Simulation summary

Task: estimate the DFT (PBEsol) result for a neutral Ru vacancy in BaRu2P2 in I4/mmm (25-atom cell, from the pure elements).
Answer: formation enthalpy 2.27 eV

Q: What does DFT (PBEsol) give for the neutral Ta self-interstitial (Taᵢ) in cubic Ta (tantalum) in Im-3m (supercell size: 32 atoms, reference: pure elements) (remark: doubtful)?
A: The formation enthalpy is 7.10 eV.

Task: estimate the WC result for a neutral Ge antisite on the Si site (Ge_Si) (site 3 of 4) in monoclinic GeSi₂N₄ in Pm (supercell size: 28 atoms, reference: pure elements) (remark: doubtful: it includes the strain energy of another functional's geometry).
Answer: formation enthalpy 2.42 eV

Q: What does DFT (LDA) give for the neutral S self-interstitial (Sᵢ) in trigonal HfZrS₄ in P-3m1 (supercell size: 36 atoms, reference: pure elements) (remark: doubtful: it includes the strain energy of another functional's geometry)?
A: The formation enthalpy is 0.83 eV.

Task: estimate the MACE-MPA-0 (machine-learned potential) result for a neutral Cl monovacancy (V_Cl) in trigonal Cs₂CoNiCl₆ in P-3m1 (supercell size: 30 atoms, reference: pure elements).
Answer: formation enthalpy 1.69 eV

Q: What does DFT (PBE) give for the neutral Hf self-interstitial (Hfᵢ) in tetragonal HfZrO₄ (HZO) in I4₁/a (supercell size: 24 atoms, reference: pure elements) (remark: doubtful: it includes the strain energy of another functional's geometry)?
A: The formation enthalpy is 4.17 eV.

Q: What does DFT (PBEsol) give for a neutral Cu monovacancy (V_Cu) in tetragonal Y₂InCu in P4/mmm (supercell size: 32 atoms, reference: pure elements)?
A: The formation enthalpy is 0.79 eV.

Task: estimate the PBE+D3 result for a neutral Cu monovacancy (V_Cu) in hexagonal SrCuP in P6₃/mmc (supercell size: 24 atoms, reference: pure elements) (remark: doubtful: it includes the strain energy of another functional's geometry).
Answer: formation enthalpy 0.65 eV

Q: What does DFT (r2SCAN) give for a neutral H interstitial in NiAl2 in P-3m1 (27-atom cell, Ni-rich)?
A: The formation enthalpy is 0.32 eV.

Task: estimate the DFT (PBEsol) result for a neutral Ge antisite on the Si site (Ge_Si) (4-fold site) in rhombohedral GeSi₅N₈ in R-3m (supercell size: 28 atoms, reference: pure elements).
Answer: formation enthalpy 2.03 eV

Q: What does PET-OMat-S+D3(BJ) (machine-learned potential) give for a neutral Se monovacancy (V_Se) in trigonal Mo₂S₃Se in P3m1 (supercell size: 24 atoms, reference: pure elements)?
A: The formation enthalpy is 2.90 eV.

Task: estimate the DFT (LDA) result for a neutral Ge vacancy (site 2 of 2) in Ge3Si5 in Amm2 (32-atom cell, Si-rich).
Answer: formation enthalpy 2.71 eV

Q: What does DFT (r2SCAN) give for a neutral Hg monovacancy (V_Hg) (site 3 of 3) in monoclinic Cd₂Hg₃Se₂Te₃ in Cm (supercell size: 30 atoms, reference: pure elements) (remark: doubtful: it includes the strain energy of another functional's geometry)?
A: The formation enthalpy is 2.16 eV.

Q: What does DFT (PBE) give for a neutral O monovacancy (V_O) (site 4 of 4) in orthorhombic Mg₃Zn₅O₈ in Imm2 (supercell size: 32 atoms, reference: pure elements)?
A: The formation enthalpy is 4.12 eV.

Q: What does DFT (PBEsol) give for a neutral Ru antisite on the P site (Ru_P) (site 1 of 6) in beta-ruthenium tetraphosphide (30-atom supercell, P-rich conditions)?
A: The formation enthalpy is 5.18 eV.

Q: What does PET-OMat-S (machine-learned potential) give for a neutral In-on-Tl antisite (site 2 of 2) in TlInN2 in P3m1 (32-atom cell, from the pure elements)?
A: The formation enthalpy is -1.67 eV.

Task: estimate the PET-MAD-S 1.6 (machine-learned potential) result for a neutral Ti monovacancy (V_Ti) in rhombohedral TiTa₂NbC₄ in R3m (supercell size: 32 atoms, reference: pure elements).
Answer: formation enthalpy 6.40 eV

Q: What does PW91 give for a neutral Si monovacancy (V_Si) (site 6 of 6) in tetragonal SnSi₁₁ in P-4m2 (24-atom supercell, Sn-rich conditions) (remark: doubtful: it includes the strain energy of another functional's geometry)?
A: The formation enthalpy is 3.05 eV.

Task: estimate the PET-OMAD-S (machine-learned potential) result for a neutral Si-on-Co antisite in fluorite-type CoSi2 in Fm-3m (24-atom cell, Si-rich).
Answer: formation enthalpy 0.64 eV

Task: estimate the DFT (r2SCAN) result for a neutral Sb monovacancy (V_Sb) (next to 3 Al and 1 Ga) in trigonal Ga₂AlPSb₂ in P3m1 (supercell size: 24 atoms, reference: pure elements).
Answer: formation enthalpy 3.16 eV

Task: estimate the DFT (r2SCAN) result for the neutral Li interstitial (Liᵢ) in monoclinic YLuTa₂O₈ in P2 (supercell size: 24 atoms, reference: pure elements) (remark: doubtful: it includes the strain energy of another functional's geometry).
Answer: formation enthalpy 0.67 eV

Task: estimate the DFT (PBEsol) result for a neutral S monovacancy (V_S) (next to 2 Sn and 1 Ti) in rhombohedral TiSn₃S₄Te₄ in R3m (supercell size: 24 atoms, reference: pure elements).
Answer: formation enthalpy 1.26 eV

Q: What does PET-OMAD-S (machine-learned potential) give for a neutral Nb monovacancy (V_Nb) in monoclinic Ti₂TaNbC₄ in P2/m (supercell size: 32 atoms, reference: pure elements)?
A: The formation enthalpy is 6.46 eV.

Task: estimate the DFT (PBE) result for the neutral Zn self-interstitial (Znᵢ) in trigonal ZnSiN₂ (zinc silicon nitride) in P3m1 (supercell size: 36 atoms, reference: pure elements).
Answer: formation enthalpy 5.40 eV